First-principles data

r²SCAN+rVV10 gives wurtzite-type Ga0.75Sc0.25N with yttrium substituted on 2.08% of the cation sites (zero external stress, random alloy modelled by one Ga35Sc12YN48 SQS) a volume/cation of 24.23 Å³, a c/a axial ratio of 1.586 and a mean wurtzite internal parameter u of 0.3842.
r²SCAN-D4//ωB97X-D3(BJ) gives the gas-phase dissociative electron attachment e⁻ + MnMe(CO)2 → Mn(CO)2⁻ + CH3 (remark: not checked against measurements; a ground state's spin is unsure) a thermochemical threshold at 0 K of 0.88 eV.
HISS + one-dimensional multiphonon theory with HSE06 coupling gives the Be_Si–H_i center in 4H-silicon carbide (quasi-cubic (k) Si site, total magnetic moment 1 μB for q = 0 and 0 μB for q = -1, metastable configuration for q = -1) (remark: from an extrapolated curve; near or past the s-wave limit, so it only shows fast capture; such values missed their lab check badly, and real capture can be far faster) a hole-capture cross section of the -1 charge state at room temperature, direct multiphonon process of 3.2e-12 cm².
transition-state theory on PBE0-D3(BJ) gives the gas-phase reaction Ru(iPr-amd)2(CO)2 + NH3 → Ru(NH2)(iPr-amd)(CO)2 + HiPr-amd (iPr-amd: N,N'-diisopropylacetamidinato) (remark: not checked against measurements; the saddle lies below the separated products; the barrier from the reactants' complex may be much higher) a log10 of the pseudo-first-order rate constant in s⁻¹ at 100 Pa of co-reactant and 200 °C of -3.2, a log10 of the pseudo-first-order rate constant in s⁻¹ at 100 Pa of co-reactant and 300 °C of -0.7 and a log10 of the pseudo-first-order rate constant in s⁻¹ at 100 Pa of co-reactant and 400 °C of 0.4.
r²SCAN+rVV10 gives strontium-doped o-HfO2 (Pbcn), dopant content 3.12% of cation sites, compensating oxygen-vacancy content 1.56% of oxygen sites (Hf31SrO63 SQS supercell, one configuration, matched to the polar phase's (001) plane at -3% biaxial strain, own lowest-energy orientation) (remark: not checked against measurements) a shortest axis of the pseudocubic unit cell of 4.872 Å, an intermediate pseudocubic lattice constant of 5.086 Å and a maximum pseudocubic lattice parameter of 5.762 Å.
HSE06 hybrid DFT gives Sn on Si's site in β-Si3N4 in P63/m (net spin 0 μB at charge 0 and 1 μB at charge -1) (remark: one charge is never the lowest (negative U)) a (0/1-) CTL above the VBM of 5.21 eV and a (0/1-) CTL below the CBM of 0.56 eV.
HSE06 hybrid DFT gives N on C's site next to interstitial H in C in Fd-3m (in its lowest form at each charge) a lowest eigenvalue of the elastic dipole tensor in charge state 0 (positive for lattice expansion) of -0.6 eV, a second-largest principal component of the elastic dipole tensor for charge state 0 (positive if the defect expands the lattice) of -0.6 eV and a highest principal component of the elastic dipole tensor, P_max (charge state 0, positive for expansion of the host) of 41.4 eV.
rev-vdW-DF2 predicts that Zn(C2H5)2F adsorbed on Mo(110) (remark: a bond is so stretched that an adsorbate may be little more than its pieces; some starts fell apart, so it may be short-lived) has a q_ads (Bader) of -0.92 e, an adsorption-induced work function change at a coverage of one adsorbate per 1.12 nm² of -0.58 eV and a largest harmonic frequency of the adsorbed species of 2997 cm⁻¹.
optB88-vdW//rev-vdW-DF2 predicts that adsorbed cyclo[C(CHCH3)CHCHCHCH] on the Si-terminated CoSi2(111) surface (remark: the same calculation in rev-vdW-DF2 missed its lab check) has an adsorption energy E_ads (negative = bound) of -1.61 eV and a formation energy with CH4(g) and H2(g) as reference states of 6.61 eV.
HSE06 hybrid DFT predicts that the point defect Ti_i in wurtzite gallium nitride (μi = μi(pure element) for every species) (remark: a lower state may be missing; a hybrid suits this metal reservoir poorly; not checked against measurements) has a formation energy with the Fermi level at midgap of 3.18 eV, a most stable charge state with the Fermi level at midgap of 3 e, a defect formation energy ΔHD,q (q = +4, EF = EV) of -2.27 eV, a defect formation energy ΔHD,q (q = +3, EF = EV) of -1.64 eV, a defect formation energy ΔHD,q (q = +2, EF = EV) of 0.25 eV and a defect formation energy ΔHD,q (q = +1, EF = EV) of 3.42 eV.
r²SCAN-D4//ωB97X-D3(BJ) predicts that the gas-phase dissociative electron attachment e⁻ + guan → (CH3)2NCNCH(CH3)2 + NiPr⁻ (parent molecule: the neutral radical of the N,N'-diisopropyl-2-dimethylamidoguanidinato ligand) (remark: not checked against measurements) has a thermochemical threshold at 0 K of 2.81 eV.
DFT-LDA predicts that layered hexagonal (held flat) GaN with Ca on 25% of the cation sites and Zr on 25% of the cation sites (stress-free, one quasi-random Ga24Ca12Zr12N48 cell) (remark: the same calculation in HSE06 missed its lab check) has a computed bandgap (counting any defect levels) of 1.09 eV.